First-principles data

La-Pd-In compound LaPd8In2 (space group P-1, triclinic), Ni_Pd center (site 4 of 4), sublattice concentration 1/24 | r2SCAN | substitutional energy: 1.05 eV
Sc-W-Al compound ScW2Al4 (space group I4/mmm, tetragonal), Sn_Al center, sublattice concentration 1/16 | r2SCAN | substitutional energy: 1.11 eV
magnesium cadmium mercury selenide Mg2CdHgSe4 (space group I-42m, tetragonal), As_Se center, sublattice concentration 1/16 | PBEsol | substitutional energy: 2.22 eV
Hf-Ni-Al compound HfNi4Al3 (space group R-3m, rhombohedral), Zn_Al center (8-fold site), sublattice concentration 1/12 | HSE06 (remark: doubtful: it includes the strain energy of another functional's geometry) | substitutional energy: 0.91 eV
kotulskite (palladium monotelluride) (space group P6_3/mmc, hexagonal), W_Pd center, sublattice concentration 1/16 | optB88-vdW (remark: doubtful: it includes the strain energy of another functional's geometry) | substitutional energy: 2.09 eV
Fe-Pt compound Fe4Pt (space group I4/m, tetragonal), Zn_Pt center, sublattice concentration 1/5 | HSE06 (remark: doubtful: it includes the strain energy of another functional's geometry) | substitutional energy: 1.07 eV
wurtz-stannite Cu2CdSiS4, Sb_Cd center, sublattice concentration 1/4 | r2SCAN+D4 (remark: doubtful: it includes the strain energy of another functional's geometry) | substitutional energy: 2.72 eV
Sr-Au-Ga compound SrAu2Ga2 (space group Cmme, orthorhombic), Ge_Ga center (5-fold site), sublattice concentration 1/12 | PBEsol | substitutional energy: 0.11 eV
BaSrPdAg (space group F-43m), Cd substituting for Ag, 1 in 8 | HSE06 (remark: doubtful: it includes the strain energy of another functional's geometry) | substitutional energy: 0.16 eV
Ba2IrZnO6 (space group Fm-3m), Cl substituting for O, 1 in 18 | SevenNet-l3i5+D3(BJ) (machine-learned potential) (remark: not the ground state) | substitutional energy: 1.12 eV
delafossite YCuO2 (space group R-3m, rhombohedral), Lu_Y center, sublattice concentration 1/7 | PBEsol | substitutional energy: 0.21 eV
hexagonal ScRuSi, Sn_Si center (9-fold site), sublattice concentration 1/9 | r2SCAN | substitutional energy: 1.20 eV
Au3Ag2In3 (space group P63/mcm), Zn substituting for Ag, 1 in 8 | BEEF-vdW (remark: doubtful: it includes the strain energy of another functional's geometry) | substitutional energy: 0.02 eV
Ta2CSb2 (space group R-3m), Nb substituting for Ta, 1 in 14 | PET-OMat-S (machine-learned potential) (remark: doubtful: it includes the strain energy of another functional's geometry) | substitutional energy: -0.09 eV
In5Ga3P8 (space group Cm), Se substituting for P (site 5 of 8), 1 in 24 | r2SCAN+SOC (remark: doubtful: it includes the strain energy of another functional's geometry) | substitutional energy: 0.30 eV
Ag2SiS3 (space group P2_1/c, monoclinic), Se_S center (site 3 of 3), sublattice concentration 1/12 | r2SCAN+D3(BJ) (remark: doubtful: it includes the strain energy of another functional's geometry) | substitutional energy: 0.42 eV